Relaxed structures from a DFT study of a neutral Ga atom on In's site in clean InAs(001)-β2(2×4)

They can include metastable forms and reference structures, such as a clean host or a free molecule. Learned potentials proposed many of the starting structures, and made any amorphous part.

A slab (As88GaH24In75), relaxed in r2SCAN+rVV10 with the first 56 atoms held:
188
Lattice="17.2042 0 0 0 17.2042 0 0 0 27.5" pbc="T T F"
H 0.987 0 6
H 3.314 0 6
H 7.615 0 6
H 9.589 0 6
H 11.916 0 6
H 16.217 0 6
H 3.314 4.301 6
H 5.288 4.301 6
H 7.615 4.301 6
H 11.916 4.301 6
H 13.89 4.301 6
H 16.217 4.301 6
H 0.987 8.602 6
H 3.314 8.602 6
H 7.615 8.602 6
H 9.589 8.602 6
H 11.916 8.602 6
H 16.217 8.602 6
H 3.314 12.903 6
H 5.288 12.903 6
H 7.615 12.903 6
H 11.916 12.903 6
H 13.89 12.903 6
H 16.217 12.903 6
As 2.15 0 6.994
As 6.452 0 6.994
As 10.753 0 6.994
As 15.054 0 6.994
As 2.15 4.301 6.994
As 6.452 4.301 6.994
As 10.753 4.301 6.994
As 15.054 4.301 6.994
As 2.15 8.602 6.994
As 6.452 8.602 6.994
As 10.753 8.602 6.994
As 15.054 8.602 6.994
As 2.15 12.903 6.994
As 6.452 12.903 6.994
As 10.753 12.903 6.994
As 15.054 12.903 6.994
In 2.15 2.15 8.514
In 6.452 2.15 8.514
In 10.753 2.15 8.514
In 15.054 2.15 8.514
In 2.15 6.452 8.514
In 6.452 6.452 8.514
In 10.753 6.452 8.514
In 15.054 6.452 8.514
In 2.15 10.753 8.514
In 6.452 10.753 8.514
In 10.753 10.753 8.514
In 15.054 10.753 8.514
In 2.15 15.054 8.514
In 6.452 15.054 8.514
In 10.753 15.054 8.514
In 15.054 15.054 8.514
As 4.317 2.102 10.046
As 12.926 2.097 10.041
As 0.022 2.172 10.04
As 8.632 2.179 10.048
As 0.023 6.426 10.027
As 8.628 6.44 10.035
As 4.325 6.502 10.022
As 12.919 6.525 10.036
As 4.317 10.704 10.046
As 12.926 10.699 10.039
As 0.022 10.773 10.041
As 8.631 10.78 10.046
As 0.023 15.028 10.027
As 8.628 15.005 10.034
As 4.325 15.105 10.022
As 12.919 15.094 10.037
In 4.352 4.317 11.491
In 12.968 4.316 11.473
In 0.057 8.593 11.547
In 4.353 12.919 11.49
In 12.949 12.893 11.501
In 0.058 17.195 11.545
In 8.68 17.181 11.528
In 0.121 4.306 11.566
In 8.743 4.323 11.575
In 4.418 8.586 11.618
In 8.699 8.606 11.56
In 0.12 12.907 11.566
In 8.76 12.898 11.602
In 4.418 17.189 11.618
In 13.034 17.192 11.625
In 13.015 8.614 11.651
As 6.524 4.297 12.993
As 15.123 4.329 12.997
As 6.525 12.899 12.991
As 15.121 12.935 12.998
As 2.249 4.349 13.073
As 10.888 4.367 13.072
As 2.221 8.554 13.087
As 6.569 8.594 13.115
As 15.167 8.571 13.149
As 10.886 12.823 13.146
As 2.249 12.953 13.071
As 10.828 17.139 13.085
As 2.22 17.159 13.086
As 6.57 17.2 13.114
As 15.169 17.178 13.147
As 10.829 8.681 13.166
In 2.279 2.166 14.51
In 10.802 2.166 14.501
In 15.14 2.213 14.546
In 2.286 10.769 14.508
Ga 10.82 10.771 14.514
In 15.1 10.813 14.539
In 6.538 2.193 14.567
In 6.539 6.399 14.566
In 15.14 6.381 14.646
In 6.586 10.794 14.563
In 6.537 15.002 14.561
In 15.14 14.989 14.644
In 2.15 6.432 14.693
In 10.927 6.471 14.68
In 2.148 15.037 14.69
In 10.926 14.994 14.675
As 12.832 10.8 15.908
As 0.139 2.222 15.986
As 12.939 2.201 15.984
As 0.122 10.824 15.963
As 8.815 10.826 15.976
As 4.391 2.219 16.074
As 8.692 2.23 16.066
As 4.386 6.373 16.089
As 8.697 6.362 16.082
As 4.418 10.821 16.06
As 4.385 14.977 16.085
As 8.695 14.965 16.076
As 0.01 6.409 16.286
As 13.063 6.411 16.277
As 0.009 15.019 16.284
As 13.061 15.022 16.273
In 4.363 8.606 17.45
In 8.753 8.619 17.404
In 8.731 17.202 17.432
In 4.358 -0.002 17.455
In 13.253 8.762 17.518
In 16.993 8.759 17.54
In 13.288 0.146 17.568
In 16.999 0.156 17.559
In 13.175 4.153 17.741
In 4.455 4.292 17.727
In 8.638 4.292 17.731
In 13.14 12.742 17.687
In 17.099 12.76 17.735
In 4.456 12.891 17.716
In 8.661 12.869 17.688
In 17.11 4.158 17.757
As 6.569 8.624 18.834
As 2.114 0.01 18.896
As 6.551 0.005 18.858
As 10.964 0.007 18.888
As 2.11 8.617 18.883
As 10.964 8.607 18.89
As 2.238 12.883 19.241
As 10.846 12.882 19.249
As 15.146 0.881 19.306
As 2.244 4.282 19.259
As 10.848 4.281 19.26
As 15.111 9.486 19.253
As 15.102 11.978 19.314
As 15.138 3.375 19.368
As 6.546 4.287 19.402
As 6.564 12.88 19.368
In 2.909 1.985 20.4
In 10.186 1.983 20.398
In 2.893 6.608 20.352
In 10.2 6.6 20.366
In 2.907 10.593 20.384
In 10.186 10.588 20.392
In 2.89 15.197 20.356
In 10.198 15.199 20.357
In 6.552 1.88 20.702
In 6.563 6.714 20.653
In 6.556 10.49 20.688
In 6.557 15.293 20.659
As 4.472 1.208 22.305
As 8.631 1.213 22.311
As 4.476 7.349 22.258
As 8.634 7.346 22.284
As 4.475 9.829 22.289
As 8.63 9.827 22.306
As 4.469 15.931 22.268
As 8.634 15.936 22.28

A slab (As88GaH24In75), relaxed in r2SCAN+rVV10 with the first 56 atoms held:
188
Lattice="17.2042 0 0 0 17.2042 0 0 0 27.5" pbc="T T F"
H 0.987 0 6
H 3.314 0 6
H 7.615 0 6
H 9.589 0 6
H 11.916 0 6
H 16.217 0 6
H 3.314 4.301 6
H 5.288 4.301 6
H 7.615 4.301 6
H 11.916 4.301 6
H 13.89 4.301 6
H 16.217 4.301 6
H 0.987 8.602 6
H 3.314 8.602 6
H 7.615 8.602 6
H 9.589 8.602 6
H 11.916 8.602 6
H 16.217 8.602 6
H 3.314 12.903 6
H 5.288 12.903 6
H 7.615 12.903 6
H 11.916 12.903 6
H 13.89 12.903 6
H 16.217 12.903 6
As 2.15 0 6.994
As 6.452 0 6.994
As 10.753 0 6.994
As 15.054 0 6.994
As 2.15 4.301 6.994
As 6.452 4.301 6.994
As 10.753 4.301 6.994
As 15.054 4.301 6.994
As 2.15 8.602 6.994
As 6.452 8.602 6.994
As 10.753 8.602 6.994
As 15.054 8.602 6.994
As 2.15 12.903 6.994
As 6.452 12.903 6.994
As 10.753 12.903 6.994
As 15.054 12.903 6.994
In 2.15 2.15 8.514
In 6.452 2.15 8.514
In 10.753 2.15 8.514
In 15.054 2.15 8.514
In 2.15 6.452 8.514
In 6.452 6.452 8.514
In 10.753 6.452 8.514
In 15.054 6.452 8.514
In 2.15 10.753 8.514
In 6.452 10.753 8.514
In 10.753 10.753 8.514
In 15.054 10.753 8.514
In 2.15 15.054 8.514
In 6.452 15.054 8.514
In 10.753 15.054 8.514
In 15.054 15.054 8.514
As 4.318 2.1 10.046
As 8.631 2.174 10.047
As 0.022 6.426 10.026
As 8.622 6.419 10.021
As 4.325 6.503 10.021
As 12.925 6.51 10.025
As 4.318 10.706 10.046
As 8.631 10.78 10.047
As 0.022 15.027 10.027
As 8.622 15.02 10.021
As 4.325 15.104 10.021
As 12.925 15.112 10.026
As 12.934 2.119 10.054
As 0.016 2.189 10.053
As 12.932 10.685 10.052
As 0.018 10.756 10.052
In 4.352 4.317 11.487
In 12.998 4.332 11.508
In 8.677 8.584 11.531
In 4.352 12.92 11.492
In 12.975 12.908 11.474
In 0.054 17.2 11.542
In 8.678 17.183 11.534
In 13.037 0.001 11.624
In 0.096 4.325 11.593
In 8.741 4.314 11.576
In 0.039 8.572 11.571
In 4.418 8.587 11.616
In 0.117 12.902 11.563
In 8.74 12.917 11.581
In 4.417 17.187 11.619
In 13.053 8.578 11.65
As 6.523 4.294 12.992
As 6.522 12.898 12.995
As 15.124 12.912 13.004
As 2.249 4.346 13.065
As 10.888 4.344 13.065
As 15.127 4.451 13.09
As 2.221 8.558 13.083
As 6.568 8.598 13.117
As 10.828 8.557 13.081
As 2.247 12.952 13.07
As 10.89 12.951 13.069
As 2.219 17.155 13.084
As 6.568 17.197 13.117
As 10.83 17.154 13.083
As 15.167 8.466 13.222
As 15.169 17.195 13.151
In 2.282 2.165 14.504
In 10.795 2.163 14.504
In 15.14 2.248 14.542
In 2.281 10.77 14.507
In 10.796 10.768 14.506
In 15.139 10.775 14.542
In 6.537 2.191 14.569
In 6.538 6.398 14.564
Ga 15.142 6.399 14.639
In 6.537 10.794 14.572
In 6.538 15 14.567
In 15.141 14.987 14.64
In 2.12 6.432 14.676
In 10.96 6.432 14.674
In 2.147 15.034 14.691
In 10.931 15.033 14.69
As 0.14 2.213 15.975
As 12.937 2.193 15.976
As 0.139 10.824 15.977
As 12.937 10.803 15.979
As 4.39 2.216 16.072
As 8.687 2.228 16.07
As 4.367 6.371 16.071
As 8.713 6.361 16.069
As 4.389 10.821 16.076
As 8.688 10.832 16.073
As 4.384 14.973 16.087
As 8.695 14.962 16.084
As 13.182 6.418 16.174
As 17.102 6.413 16.174
As 0.005 15.015 16.286
As 13.073 15.018 16.287
In 4.351 8.593 17.447
In 8.73 8.594 17.431
In 8.725 17.201 17.438
In 13.307 8.729 17.53
In 16.981 8.737 17.517
In 4.354 17.2 17.454
In 13.293 0.148 17.57
In 16.995 0.156 17.557
In 13.202 4.173 17.691
In 17.082 4.18 17.703
In 4.448 4.296 17.718
In 8.637 4.297 17.726
In 13.186 12.752 17.737
In 17.097 12.758 17.748
In 4.451 12.896 17.73
In 8.632 12.896 17.738
As 6.545 8.596 18.85
As 2.109 0.001 18.891
As 6.544 0 18.86
As 10.965 0.002 18.885
As 2.094 8.589 18.868
As 10.981 8.589 18.864
As 2.22 4.291 19.224
As 10.867 4.291 19.227
As 15.148 0.902 19.302
As 15.139 3.397 19.342
As 15.148 9.464 19.284
As 2.233 12.885 19.252
As 10.853 12.885 19.253
As 6.541 4.289 19.393
As 15.139 11.959 19.363
As 6.54 12.892 19.409
In 10.198 6.595 20.35
In 2.884 1.996 20.377
In 10.198 1.995 20.376
In 2.881 6.594 20.352
In 2.88 10.574 20.372
In 10.201 10.573 20.371
In 2.886 15.202 20.37
In 10.195 15.201 20.367
In 6.543 1.885 20.692
In 6.542 6.7 20.673
In 6.542 10.475 20.689
In 6.542 15.311 20.686
As 4.452 1.238 22.29
As 8.633 1.237 22.291
As 4.448 7.337 22.27
As 8.635 7.337 22.272
As 4.448 9.819 22.282
As 8.636 9.819 22.283
As 4.451 15.96 22.286
As 8.634 15.958 22.287

A slab (As88GaH24In75), relaxed in r2SCAN+rVV10 with the first 56 atoms held:
188
Lattice="17.2042 0 0 0 17.2042 0 0 0 27.5" pbc="T T F"
H 0.987 0 6
H 3.314 0 6
H 7.615 0 6
H 9.589 0 6
H 11.916 0 6
H 16.217 0 6
H 3.314 4.301 6
H 5.288 4.301 6
H 7.615 4.301 6
H 11.916 4.301 6
H 13.89 4.301 6
H 16.217 4.301 6
H 0.987 8.602 6
H 3.314 8.602 6
H 7.615 8.602 6
H 9.589 8.602 6
H 11.916 8.602 6
H 16.217 8.602 6
H 3.314 12.903 6
H 5.288 12.903 6
H 7.615 12.903 6
H 11.916 12.903 6
H 13.89 12.903 6
H 16.217 12.903 6
As 2.15 0 6.994
As 6.452 0 6.994
As 10.753 0 6.994
As 15.054 0 6.994
As 2.15 4.301 6.994
As 6.452 4.301 6.994
As 10.753 4.301 6.994
As 15.054 4.301 6.994
As 2.15 8.602 6.994
As 6.452 8.602 6.994
As 10.753 8.602 6.994
As 15.054 8.602 6.994
As 2.15 12.903 6.994
As 6.452 12.903 6.994
As 10.753 12.903 6.994
As 15.054 12.903 6.994
In 2.15 2.15 8.514
In 6.452 2.15 8.514
In 10.753 2.15 8.514
In 15.054 2.15 8.514
In 2.15 6.452 8.514
In 6.452 6.452 8.514
In 10.753 6.452 8.514
In 15.054 6.452 8.514
In 2.15 10.753 8.514
In 6.452 10.753 8.514
In 10.753 10.753 8.514
In 15.054 10.753 8.514
In 2.15 15.054 8.514
In 6.452 15.054 8.514
In 10.753 15.054 8.514
In 15.054 15.054 8.514
As 4.317 2.103 10.046
As 12.927 2.096 10.042
As 0.021 2.172 10.042
As 8.631 2.177 10.047
As 0.019 6.442 10.036
As 8.622 6.42 10.023
As 4.324 6.504 10.022
As 12.929 6.522 10.035
As 4.317 10.705 10.046
As 12.926 10.698 10.039
As 0.023 10.774 10.039
As 8.631 10.779 10.047
As 0.017 15.012 10.037
As 8.622 15.021 10.023
As 4.324 15.105 10.022
As 12.93 15.091 10.037
In 4.351 4.319 11.491
In 12.974 4.315 11.474
In 8.679 8.585 11.536
In 4.35 12.919 11.492
In 12.993 12.892 11.503
In 0.054 17.188 11.543
In 8.678 17.186 11.534
In 0.117 4.312 11.563
In 8.741 4.316 11.58
In 0.043 8.61 11.567
In 4.416 8.588 11.62
In 13.049 8.612 11.646
In 0.101 12.891 11.588
In 8.742 12.916 11.58
In 4.416 17.189 11.618
In 13.037 17.19 11.624
As 6.523 4.298 12.994
As 15.123 4.353 13.004
As 6.523 12.902 12.993
As 2.247 4.349 13.07
As 10.89 4.347 13.069
As 2.218 8.554 13.088
As 6.568 8.597 13.118
As 10.831 8.553 13.087
As 15.127 12.809 13.076
As 10.891 12.95 13.071
As 2.246 12.951 13.071
As 2.218 17.158 13.084
As 6.568 17.202 13.116
As 10.83 17.156 13.084
As 15.167 8.685 13.209
As 15.168 17.154 13.151
In 2.278 2.166 14.508
In 10.798 2.165 14.507
In 15.139 2.212 14.536
In 2.229 10.769 14.511
In 10.849 10.767 14.51
Ga 15.141 10.802 14.521
In 6.537 2.195 14.569
In 6.538 6.399 14.568
In 15.14 6.428 14.643
In 6.538 10.798 14.568
In 15.141 14.946 14.642
In 6.538 15.004 14.565
In 2.149 6.431 14.691
In 10.931 6.43 14.689
In 2.149 15.036 14.688
In 10.93 15.035 14.688
As 0.005 10.819 15.886
As 13.074 10.797 15.886
As 0.135 2.219 15.978
As 12.941 2.198 15.98
As 4.39 2.221 16.073
As 8.687 2.232 16.071
As 4.385 6.373 16.088
As 8.695 6.362 16.085
As 4.367 10.824 16.059
As 8.71 10.835 16.056
As 4.385 14.977 16.085
As 8.694 14.966 16.083
As 0.008 6.414 16.285
As 13.071 6.417 16.286
As 0.008 15.015 16.282
As 13.071 15.017 16.282
In 8.725 0.001 17.437
In 4.354 8.607 17.446
In 8.727 8.607 17.429
In 4.355 0 17.453
In 13.308 8.765 17.538
In 16.98 8.772 17.525
In 13.293 0.146 17.568
In 16.995 0.155 17.554
In 13.184 4.151 17.736
In 17.1 4.157 17.747
In 4.452 4.293 17.728
In 8.632 4.293 17.736
In 13.209 12.735 17.697
In 17.076 12.742 17.71
In 4.447 12.892 17.719
In 8.636 12.892 17.727
As 2.109 0.016 18.889
As 6.544 0 18.86
As 10.965 0.016 18.883
As 2.098 8.633 18.868
As 6.545 8.608 18.851
As 10.977 8.633 18.863
As 2.234 4.285 19.25
As 2.22 12.88 19.225
As 10.867 12.88 19.226
As 15.148 0.879 19.307
As 10.852 4.286 19.252
As 15.148 9.479 19.302
As 15.139 3.374 19.366
As 6.541 4.284 19.408
As 15.139 11.97 19.362
As 6.54 12.887 19.394
In 2.871 6.617 20.337
In 10.207 6.618 20.335
In 2.875 15.197 20.345
In 10.206 15.197 20.342
In 2.896 1.99 20.4
In 10.186 1.989 20.399
In 2.893 10.598 20.384
In 10.188 10.599 20.383
In 6.543 1.873 20.704
In 6.542 6.707 20.67
In 6.542 10.484 20.692
In 6.543 15.299 20.674
As 4.457 1.207 22.304
As 8.628 1.205 22.305
As 4.442 7.349 22.258
As 8.642 7.35 22.26
As 4.454 9.831 22.293
As 8.63 9.832 22.294
As 4.445 15.929 22.27
As 8.64 15.927 22.271
